Calculated properties

- GaN(0001) with three F for every four top Ga atoms, ligand transfer F* + Si(CH3)4 → CH3* + SiF(CH3)3, which hands CH3 to a top Ga atom (originally bonded to 3 N and 3 F), A = 1.40 nm² per surface cell: HSE06-D3(BJ)//r²SCAN+rVV10 (remark: r2SCAN+rVV10 missed its lab check on barriers; a higher saddle may lie on the way; the polar slab has an unscreened field) activation barrier (from the adsorbed state) 0.61 eV, transition-state energy (relative to the separated reactants) -0.83 eV, reverse barrier (from the adsorbed products) 1.15 eV
- otherwise H-covered AlN(0001), reaction NH3(g) + C2H5* → NH2* + C2H6(g) (exchange with a surface group; the molecule's H atom bonds to the surface group's C atom, and the rest of the molecule stays on the surface) at a surface Al atom, H on three top atoms in four, a neighbouring Al bears H, 1.00 nm² cell: r²SCAN+rVV10 (remark: not checked against measurements; a higher saddle may lie on the way; the barrier may be largely the molecule's release from another site) activation barrier (from the adsorbed state) 1.42 eV, transition-state energy (relative to the separated reactants) -1.13 eV, reverse barrier (from the adsorbed products) 0.94 eV
- amorphous MgSiO3, reaction Mg-O + NH3 → Mg-NH2 + H-O of one molecule with one Mg-O bond, at one 2.19 Å bond picked as typical, with the attacked Mg bonded to 6 O, and the leaving O to 1 Si and 3 Mg at angles of 90°, 90° and 99° to the bond: r²SCAN+rVV10 (remark: barely checked against measurements; a learned potential made the glass; other bonds change too; probably about 0.2 eV too low, to judge by coupled cluster on molecules; the search is unsure in glasses with a metal; includes the molecule's move from another atom, where it may react more easily; leaves out any barrier to the bond's final parting; a higher saddle may lie on the way) activation barrier (from the molecule's lowest state beside the bond) 2.90 eV
- a-SiO₂ with a free-OH surface coverage of 1.4 groups/nm², etch step (*O)3SiF + HF(g) + NH3(g) → (*O)2SiF2 + *OH + NH3(g) (HF breaking the Si-O back bond, with NH3 as the proton's relay), reacting Si: initial d(Si-F) = 1.58 Å, d(Si-O) = 1.62, 1.64, 1.66 Å, 1.66 Å bond broken, 1.45 nm² supercell: r²SCAN+rVV10 (remark: this method missed its lab check on barriers; a barrierless path may exist; a higher saddle may lie on the way; one patch of a glass that a learned potential made; one site of one small amorphous model; the saddle covers only a later part of the step; the surface is metastable, as it has a lower form) activation barrier (from the start of the path) 0.02 eV, transition-state energy (relative to the separated reactants) -1.70 eV
- Ge(100)-(2×1):H with one H per dimer atom, etch step (*Ge)2(*GeH)Ge(OH) + H2O(g) + H2O(g) → (*Ge)(*GeH)Ge(OH)2 + *GeH + H2O(g) (H2O breaking the Ge-Ge back bond, with a second H2O as the proton's relay), 1.28 nm² slab model: RPBE//r²SCAN+rVV10 (remark: r2SCAN+rVV10 missed its lab check on barriers) activation barrier (from the adsorbed state) 1.99 eV, transition-state energy (relative to the separated reactants) 1.85 eV, reverse barrier (from the adsorbed products) 1.02 eV
- hydroxylated anatase TiO2(001), with 4.7 terminal OH per nm², reaction O-H* + (O)2Ti(NMe2)2* → (O)3Ti(NMe2)* + HNMe2 (later ligand exchange; following O-H* + Ti(NMe2)4 → O-Ti(NMe2)3* + HNMe2 and then O-H* + O-Ti(NMe2)3* → (O)2Ti(NMe2)2* + HNMe2; the grafted Ti is bonded to two O of the surface), 1.28 nm² cell: HSE06-D3(BJ)//r²SCAN+rVV10 (remark: r2SCAN+rVV10 missed its lab check on barriers; a lower path may exist; the proton has already passed before the step; the starting fragment isn't quite the equation's) activation barrier (largest rise from a minimum to a saddle) 0.73 eV
- hydroxylated α-Al₂O₃(0001) surface bearing 15.3 bridging OH per nm², reaction O-H* + (O)2Ti(OiPr)2* → (O)3Ti(OiPr)* + iPrOH (later ligand exchange; following O-H* + Ti(OiPr)4 → O-Ti(OiPr)3* + iPrOH and then O-H* + O-Ti(OiPr)3* → (O)2Ti(OiPr)2* + iPrOH; the grafted Ti is bonded to two O and one OH of the surface), lateral cell size 1.37 nm²: HSE06-D3(BJ)//r²SCAN+rVV10 (remark: r2SCAN+rVV10 missed its lab check on barriers) activation barrier (from the start of the path) 0.38 eV, reverse barrier (from the adsorbed products) 0.13 eV, overall barrier (largest rise from any state to a later one, desorption included) 0.67 eV
- unpassivated, adsorbate-free Ge(001) surface, 2×1, reaction NH3(g) → NH2* + H* (dissociative adsorption; NH2 goes to the Ge atom and H to the Sn atom) at the two atoms of one dimer (bare Ge and bare Sn), lateral cell area of 2.56 nm²: r²SCAN+rVV10 (remark: this method missed its lab check on barriers) activation barrier (from the adsorbed state) 1.76 eV, transition-state energy (relative to the separated reactants) 0.50 eV, reverse barrier 1.12 eV
- β-Si3N4(0001) with 6.0 NH2 and 6.0 NH per nm², reaction N-Ta(NMe2)4* + NH3 + NH3 → N-Ta(NH2)(NMe2)3* + HNMe2 + NH3 (co-reactant's ligand exchange; following N-H* + Ta(NMe2)5 → N-Ta(NMe2)4* + HNMe2; the grafted Ta is bonded to one NH of the surface), 1.50 nm² cell: RPBE//r²SCAN+rVV10 (remark: r2SCAN+rVV10 missed its lab check on barriers) activation barrier (from the adsorbed state) 1.56 eV, transition-state energy (relative to the separated reactants) 1.62 eV, reverse barrier (largest rise from a minimum to a saddle) 1.99 eV, overall barrier (largest rise from any state to a later one, desorption included) 1.62 eV
- amorphous HfO₂ with an unpassivated surface, etch step CH3F(g) → CH3 (on 1 O) + F (on 1 Hf), with the surface's O-Hf formed, and Hf-O parted (CH3F breaking its C-F bond), A = 1.19 nm² per surface cell: RPBE//r²SCAN+rVV10 (remark: not checked against measurements; one patch of a glass that a learned potential made) activation barrier (from the adsorbed state) 1.40 eV, transition-state energy (relative to the separated reactants) 1.04 eV, reverse barrier 2.10 eV
- bare RuO2(110), etch step *OH + *OH → *O + H2O(g) (H2O forming from OH and a neighbouring OH; once the site has reacted with 2 HCl), 1.18 nm² cell: rev-vdW-DF2//r²SCAN+rVV10 (remark: not checked against measurements; its electronic state is in doubt; r2SCAN+rVV10's magnetism here may be an artefact; the initial surface may have a lower form) activation barrier 2.05 eV, reverse barrier (from the adsorbed products) 1.15 eV
- Si0.5Ge0.5(100)-(2×1), with one H on each dimer atom, etch step (*Si)Ge(OH)3 + H2O(g) → *SiH + Ge(OH)4(g) (H2O breaking the last Ge-Si back bond; once the site has reacted with 2 H2O), at the Ge that starts bonded to O at 1.78, O at 1.79, O at 1.80 and Si at 2.39 Å, whose 2.39 Å bond breaks, 1.22 nm² cell: HSE06-D3(BJ)//r²SCAN+rVV10 (remark: r2SCAN+rVV10 missed its lab check on barriers; a lower path may exist; one random arrangement of the alloy) activation barrier (from the adsorbed state) 1.99 eV, transition-state energy (relative to the separated reactants) 1.55 eV
- pristine β-Ga₂O₃(010), etch step *Ga + *OH + HCl(g) → *Ga-Cl + H2O(g) (HCl turning OH into H2O; once the site has reacted with 1 HCl), 1.37 nm² slab model: HSE06-D3(BJ)//r²SCAN+rVV10 (remark: not checked against measurements; a barrierless path may exist; the surface is metastable, as it has a lower form) activation barrier (from the adsorbed state) 0.20 eV, transition-state energy (relative to the separated reactants) -0.09 eV, reverse barrier (from the adsorbed products) 1.30 eV
- (111) face of β-PbF₂, ligand transfer F* + Si(CH3)4 → CH3* + SiF(CH3)3, which hands CH3 to a top Pb atom (originally bonded to 7 F), A = 1.35 nm² per surface cell: r²SCAN+rVV10 (remark: this method missed its lab check on barriers; a lower path may exist; a surface atom is also pulled from its site) activation barrier (from the adsorbed state) 1.84 eV, transition-state energy (relative to the separated reactants) 1.41 eV, overall barrier (largest rise from any state to a later one, desorption included) 1.84 eV
- InAs (111)B (clean, 2x2 reconstruction), reaction HCl(g) → Cl* + H* (dissociative adsorption) at two atoms of one trimer (bare As and bare As), lateral cell area of 1.92 nm²: ωB97M-V//r²SCAN+rVV10 (remark: r2SCAN+rVV10 missed its lab check on barriers; a lower path may exist) activation barrier (from the adsorbed state) 1.49 eV, transition-state energy (relative to the separated reactants) 1.23 eV, reverse barrier 0.10 eV
- Si(111)-2×2 adatom surface, otherwise clean, reaction F* + H* → HF(g) (recombinative desorption) at an adatom and the nearest rest atom (Si-F and Si-H), lateral cell area of 1.54 nm²: RPBE//r²SCAN+rVV10 (remark: r2SCAN+rVV10 missed its lab check on barriers) activation barrier 2.64 eV, reverse barrier (from the adsorbed products) 0.37 eV, overall barrier (largest rise from any state to a later one, desorption included) 2.64 eV
- (001)-oriented GaAs with a clean c(4×4)α surface, reaction H2O(g) → OH* + H* (dissociative adsorption; OH goes to the Ga atom and H to the As atom) at the two atoms of one dimer (bare Ga and bare As), mid-block dimer, 1.28 nm² periodic cell: HSE06-D3(BJ)//r²SCAN+rVV10 (remark: r2SCAN+rVV10 missed its lab check on barriers) activation barrier (from the adsorbed state) 1.42 eV, transition-state energy (relative to the separated reactants) 0.75 eV, reverse barrier 1.01 eV
- InF₃ surface with (01-12) orientation, ligand transfer F* + B(CH3)3 → CH3* + BF(CH3)2, which hands CH3 to a top In atom (originally bonded to 6 F), A = 1.17 nm² per surface cell: ωB97M-V//r²SCAN+rVV10 (remark: r2SCAN+rVV10 missed its lab check on barriers) activation barrier (from the adsorbed state) 0.13 eV, transition-state energy (relative to the separated reactants) -0.20 eV, reverse barrier (from the adsorbed products) 0.53 eV
- non-crystalline Si₂N₂O with functional groups at areal densities of 1.7 nm⁻² (NH₂), 3.4 nm⁻² (OH) and 3.4 nm⁻² (NH), etch step (*O)Si(OH)3 + H2O(g) → *OH + Si(OH)4(g) (H2O breaking the last Si-O back bond, with a neighbouring group of the surface as the proton's relay; once the site has reacted with 2 H2O), Si center with Si-O distances of 1.62, 1.63, 1.63 and 1.68 Å before reaction, 1.68 Å bond cleaved, 1.18 nm² simulation cell: RPBE//r²SCAN+rVV10 (remark: r2SCAN+rVV10 missed its lab check on barriers; a barrierless path may exist; a higher saddle may lie on the way; its edge-sharing tetrahedra may be unusually reactive; one patch of a glass that a learned potential made; one site of one small amorphous model; the saddle covers only a later part of the step; the surface is metastable, as it has a lower form) activation barrier (from the adsorbed state) 0.78 eV, transition-state energy (relative to the separated reactants) 0.38 eV
- bare α-MoO3(010), ligand transfer O* + SOF2 → O-SOF* + F*, which hands F to a top Mo atom (originally bonded to 6 O), 1.29 nm² cell: ωB97M-V//r²SCAN+rVV10 (remark: not checked against measurements; the slab may be too thin) activation barrier (from the adsorbed state) 2.03 eV, transition-state energy (relative to the separated reactants) 1.78 eV, reverse barrier 1.19 eV, overall barrier (largest rise from any state to a later one) 2.03 eV
- As₂Se₃ with an amorphous structure, reaction As-As + HF → As-F + H-As of one molecule with one As-As bond, for the bond with the lowest-lying transition state identified: PBE0-D3(BJ) on r²SCAN+rVV10 geometries (remark: barely checked against measurements; a learned potential made the glass; probably about 0.2 eV too low, to judge by coupled cluster on molecules) activation barrier (from the molecule's lowest state beside the bond) 1.36 eV
- LaF₃ surface with (0001) orientation, ligand transfer F* + TiBr4 → Br* + TiFBr3, which hands Br to a top La atom (originally bonded to 9 F), A = 1.33 nm² per surface cell: r²SCAN+rVV10 (remark: this method missed its lab check on barriers; a higher saddle may lie on the way; other bonds change too; the saddle may be that of another motion) activation barrier (from the adsorbed state) 0.37 eV, transition-state energy (relative to the separated reactants) -0.93 eV, reverse barrier (from the adsorbed products) 0.77 eV, overall barrier (largest rise from any state to a later one, desorption included) 1.35 eV
- H-terminated diamond(111) with one H per top C atom, etch step (*C)3CH + Cl(g) → (*C)3C• + HCl(g) (Cl• taking H), A = 0.88 nm² per surface cell: rev-vdW-DF2//r²SCAN+rVV10 (remark: r2SCAN+rVV10 missed its lab check on barriers; no saddle was found; semilocal DFT tends to lower or remove radicals' barriers; the gas has taken charge in one state, which semilocal DFT tends to put too low) activation barrier (from the adsorbed state) 1.16 eV
- β-ZrF4(100), ligand transfer F* + SiCl3(CH3) → Cl* + SiFCl2(CH3), which hands Cl to a top Zr atom (originally bonded to 6 F), 1.54 nm² cell: ωB97M-V//r²SCAN+rVV10 (remark: r2SCAN+rVV10 missed its lab check on barriers) activation barrier (from the adsorbed state) 0.90 eV, transition-state energy (relative to the separated reactants) 0.17 eV, reverse barrier (from the adsorbed products) 0.97 eV, overall barrier (largest rise from any state to a later one, desorption included) 0.90 eV
- bare iridium (111) facet, etch step CH3Cl(g) → CH3 (on 1 Ir) + Cl (on 3 Ir) (CH3Cl breaking its C-Cl bond), A = 1.02 nm² per surface cell: rev-vdW-DF2//r²SCAN+rVV10 (remark: not checked against measurements; a lower path may exist) activation barrier (from the adsorbed state) 1.21 eV, transition-state energy (relative to the separated reactants) 0.69 eV, reverse barrier 2.03 eV, overall barrier (largest rise from any state to a later one) 1.21 eV
- clean tantalum (110) surface, reaction C5H5* → C5H4* + H* (ligand's decomposition on a metal; following CpH → C5H5* + H), lateral cell area of 1.23 nm²: r²SCAN+rVV10 activation barrier 0.76 eV, reverse barrier 1.39 eV
- clean Ge-terminated Si(001)-(2×1), reaction Al (second layer) + Ge (top layer) → Al (top layer) + Ge (second layer) (direct exchange between the top two layers; the two bonded atoms swap places directly, with no adatom or vacancy to help), lateral cell area of 2.36 nm²: RPBE//r²SCAN+rVV10 (remark: not checked against measurements; the reference surface relaxed to a lower form) activation barrier 0.93 eV
- Ru(10-10) with a terrace Cl density of 6.5 per nm², etch step *RuO2Cl + *Cl → RuO2Cl2(g) (the Ru is an adatom, and takes Cl from the terrace), A = 0.92 nm² per surface cell: rev-vdW-DF2//r²SCAN+rVV10 (remark: not checked against measurements; a higher saddle may lie on the way; its electronic state is in doubt; r2SCAN+rVV10's magnetism here may be an artefact; the saddle may be that of another motion) activation barrier 0.77 eV, overall barrier (largest rise from any state to a later one, desorption included) 5.51 eV
- ZnF₂ surface with (110) orientation, ligand transfer F* + SnCl4 → Cl* + SnFCl3, which hands Cl to a top Zn atom (originally bonded to 5 F), A = 1.65 nm² per surface cell: rev-vdW-DF2//r²SCAN+rVV10 (remark: r2SCAN+rVV10 missed its lab check on barriers; a higher saddle may lie on the way) activation barrier (from the adsorbed state) 0.15 eV, transition-state energy (relative to the separated reactants) -0.82 eV, reverse barrier (from the adsorbed products) 0.42 eV
- fluorinated bixbyite Y2O3(111), with 9.3 F per nm², etch step *YF3 + HF(g) → *YF3-F + H (on 1 O), where F is shared with Y (HF splitting its H-F bond), 1.94 nm² cell: HSE06-D3(BJ)//r²SCAN+rVV10 (remark: not checked against measurements; the surface has many forms, and lower ones may exist) activation barrier (from the adsorbed state) 1.02 eV, transition-state energy (relative to the separated reactants) 0.22 eV, reverse barrier 0.14 eV
- clean (001) facet of m-WO₃, etch step HF(g) → F (on 1 W) + H (on 1 O) (HF splitting its H-F bond, starting over W and O), A = 1.08 nm² per surface cell: rev-vdW-DF2//r²SCAN+rVV10 (remark: not checked against measurements) activation barrier (from the adsorbed state) 0.08 eV, transition-state energy (relative to the separated reactants) -0.61 eV, overall barrier (largest rise from any state to a later one) 0.08 eV
- hydroxylated monoclinic ZrO₂(-111) with 4.5 bridging OH/nm², reaction O-H* + ZrBr4 → O-ZrBr3* + HBr (first ligand exchange), lateral cell area of 1.33 nm²: RPBE//r²SCAN+rVV10 (remark: r2SCAN+rVV10 missed its lab check on barriers) activation barrier (from the adsorbed state) 0.69 eV, transition-state energy (relative to the separated reactants) -0.04 eV, reverse barrier (from an intermediate) 0.74 eV, overall barrier (largest rise from any state to a later one, desorption included) 0.69 eV